Al6NP4As (Pm), Si substituting for P (site 4 of 4), 1 in 8 by r2SCAN+SOC => calculated HOMO-LUMO energy gap ΔEHL 0.000 eV
LuIn8As9 (R3m), two widely spaced dopants by rev-vdW-DF2 => calculated HOMO-LUMO energy gap ΔEHL 0.040 eV
cubic BaSnO3 (Pm-3m), Ru substituting for Sn, 1 in 8 by HSE => calculated HOMO-LUMO energy gap ΔEHL 1.626 eV, total magnetic moment per cell 2 Bohr magnetons, largest single-site spin moment (m_max) 1.560 Bohr magnetons
3R β-CuCNS, Sb_C, 1-in-8 replacement by PBE0-1/3 => calculated HOMO-LUMO energy gap ΔEHL 2.709 eV, total magnetic moment per cell 1 Bohr magnetons, largest single-site spin moment (m_max) 0.676 Bohr magnetons